cubic VFe$_2$Ru (F$\bar{4}$3m, no. 216); r2SCAN; number of 3d electrons per vanadium atom in filled states: 3.8; barycentre of the filled part of the V 3d band referenced to the Fermi energy: -2.58 eV; number of 3d electrons per iron atom in filled states: 6.7; barycentre of the filled part of the Fe 3d band referenced to the Fermi energy: -2.89 eV; number of 4d electrons per ruthenium atom in filled states: 7.4; barycentre of the filled part of the Ru 4d band referenced to the Fermi energy: -3.21 eV